According to ωB97X-D3(BJ), the pre-reaction complex of the gas-phase ligand exchange MoBr4 + SiH2Cl2 → MoBr3Cl + SiH2BrCl (S = 1) has a silicon–bromine distance for the bond that the reaction forms of 3.63 angstrom and a Si-Br Mayer bond order (bond formed by the reaction) of 0.00.